Calculated properties

harmonic transition-state theory on rev-vdW-DF2 predicts that the surface reaction Rh(CH$_{2}$CHCH$_{2}$)(CO)$_{2}$_ads → Rh(CH$_{2}$CHCH)(CO)$_{2}$_ads + H_ads on Rh(111) with 7.9 × 10¹⁴ cm⁻² of preadsorbed O (cell cross-section 1.01 nm^2) (remark: this method missed its lab check on clean surfaces' barriers; the barrier may be too high, as the path starts above the reactants' lowest state; the layer rearranges into a higher form than its reference, and a lower one may exist; the search may have missed a lower arrangement of the layer; may be too fast, as any rise to the separated fragments isn't counted) has a log10(s$_{r}$) at 300 °C, with s$_{r}$ the reactive sticking coefficient without blocking by the layer of -1.3. harmonic transition-state theory on r2SCAN+rVV10//rev-vdW-DF2 predicts that scission of surface-bound Mo(PF$_{3}$)$_{6}$ into surface-bound Mo(PF$_{3}$)$_{5}$ and PF$_{3}$ on Mo(110) predosed with H to 4.6 atoms/nm² (cell cross-section 1.75 nm^2) (remark: the same calculation in rev-vdW-DF2 missed its lab check on clean surfaces' barriers; any barrier to entering the layer is left out; only an estimate, as no saddle converged; may be too fast, as any rise to the separated fragments isn't counted) has a log10(s$_{r}$) at 300 °C, with s$_{r}$ the reactive sticking coefficient without blocking by the layer of 0.0. harmonic transition-state theory on optB88-vdW//rev-vdW-DF2 gives *H$_{2}$O$_{2}$ → *OOH + *H on CO*-precovered Ir(111), 7.8 CO* nm⁻² (cell cross-section 1.03 nm^2) (remark: the same calculation in rev-vdW-DF2 missed its lab check on clean surfaces' barriers; the layer rearranges into a higher form than its reference, and a lower one may exist; any barrier to entering the layer is left out) a log10(s$_{r}$) at 300 °C, with s$_{r}$ the reactive sticking coefficient without blocking by the layer of -3.5. harmonic transition-state theory on optB88-vdW//rev-vdW-DF2 gives the reaction HI* → H* + I* on Ru(0001) precovered with 6.9 CH3 per nm² (1.02 nm² cell) (remark: the same calculation in rev-vdW-DF2 missed its lab check on clean surfaces' barriers; the saddle has no imaginary mode on a rigid slab; any barrier to entering the layer is left out; the saddle is mainly another motion than the bond's breaking) a log10(s$_{r}$) at 300 °C, with s$_{r}$ the reactive sticking coefficient without blocking by the layer of -2.3.